First-principles data

compound & space group & system & functional & remark & electron effective mass [m_0] \\
\hline
C6H14S5 & C2 & at 3 GPa & GLLB-SC & - & 1.19 \\
CTe2 (carbon ditelluride) & Pnma & - & r2SCAN+rVV10 & doubtful & 0.92 \\
delafossite ScCuO2 & R-3m & +4.5% biaxial strain in the (0001) plane, other dimensions held & PBEsol+U & - & 0.88 \\
In6GaAlN8 & P3m1 & +1.2% biaxial strain in the (0001) plane & GGA-PBEsol & - & 0.04 \\
HfGe2SiO8 & Pmmn & - & TPSS & - & 0.31 \\
Pb2SnS3 & Amm2 & - & GGA-PBEsol & - & 0.25 \\
Mg3HgSe4 & Pmm2 & - & HSEsol & - & 0.18 \\
ZnMnO3 & Cmcm & - & r²SCAN & doubtful & 1.28 \\
MgSbTe2I & C2/m & - & r²SCAN & doubtful & 0.30 \\
MgZn3Se4 & P-43m & - & HSE06 & - & 0.15 \\
Mo2W2S7Te & P3m1 & +1.6% uniaxial strain along [11-20], other dimensions held & HSE06+D3 & - & 0.37 \\
C4H10N2O4 & P2_1/c & - & HSE06+D3(BJ) & doubtful & 4.09 \\